| Crystal | Space group | System | Theory | Remark | Result |
|---|---|---|---|---|---|
| monoclinic SnTiS3Se | #6 | - | MS0 | - | density of states within about 0.2 eV of the Fermi level 0.126 states/eV per atom |
| orthorhombic barium copper sulfide Ba2Cu3S5 | #65 | - | HSE06 | - | calculated band gap 0.00 eV |
| ilmenite-type MgGeO3 | - | uniaxial strain ε = -0.5% along [0001] | PET-OMat-S (machine-learned potential) | - | mean lattice thermal conductivity at 300 K 12.29 W/(m K); lattice thermal conductivity across the c axis at 300 K 13.23 W/(m K); lattice thermal conductivity along the c axis at 300 K 10.40 W/(m K); mean lattice thermal conductivity at 300 K with a single isotope of each element 12.58 W/(m K) |
| tetragonal CdNaPTe4 | #82 | - | LDA | - | formation energy -0.12 eV/atom |
| hexagonal titanium niobium nitride TiNb2N3 | #194 | - | r²SCAN | - | formation energy -1.49 eV/atom |
| Ta2Co | I4/mcm | -3% biaxial strain in the (001) plane, other dimensions held | PBEsol | without LO-TO splitting | highest zone-center phonon 354 cm-1 |
| Y5Zn | P4/mmm | - | vdW-DF3-opt1 | - | volume 27.8 Å³/atom |
| orthorhombic ordered InOCl0.5Br0.5 | #25 | - | MACE-MPA-0+D3(BJ) (machine-learned potential) | - | volume 20.8 Å³/atom |
| tetragonal CHN | - | under 6 GPa | rVV10 | - | calculated band gap 5.35 eV |
| Ag2TeBr4I2 | I4/m | on the lattice of K2TeBr4I2 | HSE06 | - | calculated smallest direct gap 2.638 eV |
| LaPbO2Br | I4mm | - | MACE-MPA-0 (machine-learned potential) | - | volume 22.6 Å³/atom |
| rhombohedral FeScB2O6 | #148 | - | PBEsol+DMFT | not the ground state | largest lasting moment of a d shell in the paramagnet 4.734 μB; largest instantaneous moment of a d shell 4.758 μB |
| rhombohedral BaB2GeO6 | #148 | uniaxial strain ε = -0.75% along [0001] | r2SCAN+D3(BJ) | - | lowest optical phonon at the zone centre (negative if imaginary) 109.9 cm⁻¹; mean electronic relative permittivity 3.107; long-wavelength refractive index (mean over directions) 1.763; birefringence (extraordinary less ordinary index) -0.096 |
| tetragonal strontium calcium silicide SrCa2Si | #123 | - | OFR2 | - | formation energy -0.16 eV/atom |
| monoclinic Ga2Fr2P2O | #12 | - | PET-MAD-S 1.6 (machine-learned potential) | - | shear modulus (Hill average) 20.41 GPa; Young's modulus (Hill average) 49.99 GPa; Poisson's ratio (Hill average) 0.225; longitudinal speed of sound in a polycrystal 3.100 km/s; transverse speed of sound in a polycrystal 1.847 km/s; elastic Debye temperature 204.7 K |
| rhombohedral ordered InAs0.4P0.6 | #160 | - | r2SCAN+D3(BJ)-ATM | - | electron effective mass 0.04 m_e |